{"formula": "Cu6Au5Ga", "sg": "Cmmm, No. 65", "xc": "r2SCAN", "unscreened free-carrier plasma energy ħω_p [eV]": 7.68, "lowest bare plasma energy over all polarisations [eV]": 7.24, "plasmonic figure of merit −ε′/ε″ at 633 nm": 2.1, "absorptance averaged over the solar spectrum in the opaque limit [%]": 20, "light transmittance τ_v of a 10 nm layer [%]": 44, "width of the hyperbolic frequency range [eV]": 0.00}
{"formula": "AgCd2CoF8", "sg": "Cmmm, No. 65", "xc": "HSE06", "calculated band gap E_g [eV]": 0.07}
{"formula": "Ag3GeS4", "sg": "I-42m, No. 121", "xc": "r2SCAN", "occupied S 3p band center relative to the Fermi level [eV]": -3.06}
{"formula": "C3H7O8Yb", "sg": "P-1", "xc": "r2SCAN+rVV10", "hydrostatic pressure coefficient of the energy gap [meV/GPa]": 7.5, "calculated V(dE_g/dV) [eV]": -0.15, "calculated volume deformation potential of the minimum direct band gap [eV]": -0.19, "relative change in magnetic moment per unit volumetric strain, (dM/M)/(dV/V)": 0.01, "inverse volume compressibility [GPa]": 20.5}
{"formula": "InGa3Al", "sg": "C2/m", "xc": "r2SCAN", "width of the hyperbolic frequency range [eV]": 0.00, "interband ε_2 averaged over 800–2500 nm": 101}
{"formula": "Li4MnFeO6", "sg": "C2, No. 5", "xc": "r2SCAN+U", "energy offset ΔE to the next same-spin valence band [eV]": 0.76}
{"formula": "K3LuSi2O7", "sg": "P63/mmc", "xc": "r2SCAN", "ΔE(VB1–VB2) [eV]": 0.00}
{"formula": "BaCu3Zn9", "sg": "C2/m, No. 12", "xc": "r2SCAN", "mean atoms-in-molecules (AIM) charge on Ba [e]": 1.12, "mean atoms-in-molecules (AIM) charge on Cu [e]": -0.26, "mean atoms-in-molecules (AIM) charge on Zn [e]": -0.04}